{"compound": "bare alpha-Al2O3 (0001)", "system": "surface Al atom (bonded to 3 O, and to C of the adsorbate; 0.4 Å above the adsorbate-free surface's top heavy atom) beside intact adsorbed hexafluorobutadiene, coverage 0.73 per nm²", "method": "HSE06 ΔSCF on r2SCAN+rVV10 geometries", "remark": "its lab check passed, but had no case like this; its calibration, in a metal, may not carry over", "aluminum 2p3/2 ionisation energy referred to the adsorbate-free surface's vacuum level after calibration against a single measured line [eV]": 77.57}